Calculated properties

When thermal NiCp(NO)/(CH3)2NNH2 ALD of Ni on Ni(111) (doses: 10 Pa for 2 s then 100 Pa for 10 s, with 5 s purges) is calculated with a mean-field microkinetic model on rev-vdW-DF2 (worse than guessing on published processes) (remark: this model missed its lab check; may miss an oxide, with no Hubbard U; the model has no sink for the precursor's carbon, so any that stays limits growth; no growth of Ni, with solid C favoured; that may be false, as this functional puts deposition too far uphill), the net Ni deposition per ALD cycle at 100 °C is 0.00 atoms/nm², the net Ni deposition per ALD cycle at 200 °C is 0.00 atoms/nm², the net Ni deposition per ALD cycle at 300 °C is 0.00 atoms/nm² and the net Ni deposition per ALD cycle at 400 °C is 0.00 atoms/nm². We ran a mean-field microkinetic model on optB88-vdW//rev-vdW-DF2 (worse than guessing on published processes) on NiSi2-on-NiSi2(111) thermal ALD (Si-terminated starting surface, Ni(CH2CHCH2)2 pulse then SiH2Cl2 pulse) (doses: 10 Pa for 2 s then 100 Pa for 10 s, with 5 s purges) (remark: this model missed its lab check; growth from the precursor alone may be false; the model has no sink for the precursor's carbon, so any that stays limits growth; saturation is unsure, as dense layers rebuild the surface; no growth of NiSi2, with solid C favoured; that may be false, as this functional puts deposition too far uphill) and found that its net Ni deposition per ALD cycle at 200 °C is 0.043 atoms/nm² and its net Si deposition per ALD cycle at 200 °C is 0.00 atoms/nm².